{"formula": "ordered Cd0.25Mg0.75Se", "sg": "I-42m", "xc": "DFT-r2SCAN", "elastic constant C33 [GPa]": 63.43, "elastic constant C44 [GPa]": 25.18, "Poisson's ratio (Hill average)": 0.348, "longitudinal speed of sound in a polycrystal [km/s]": 4.355, "transverse speed of sound in a polycrystal [km/s]": 2.105, "elastic Debye temperature [K]": 235.3}
{"formula": "UAsTe", "sg": "I4/mmm", "xc": "DFT-HSE06", "remark": "doubtful", "energy of formation [eV/atom]": -1.2}